Hf6Ge11 [P1, triclinic]; r²SCAN; cell volume per atom: 18 Å³/atom
SrLaRu2O6(010) surface [Pmn21, orthorhombic]; r²SCAN; E_surf: 1.2 J/m2